Calculated properties

| compound | system | functional | remark | Ni 2p3/2 BE shift from the substrate signal [eV] |
|---|---|---|---|---|
| clean NiSi(010) (Pnma setting, b the shortest axis) | surface Ni atom (bonded to 4 Si, and to Ga of the adsorbate; 0.1 Å below the adsorbate-free surface's top heavy atom) beside reacted GaMe3 (split into CH3Ga (on Ni and Si) and 2 × CH3 (on Si)), surface coverage 0.89 nm⁻² | PBEsol ΔSCF on r²SCAN+rVV10 geometries | its lab check passed, but had no case like this; the thin slab distorts; the surface is metastable, as it has a lower form; other products may be lower | -0.54 |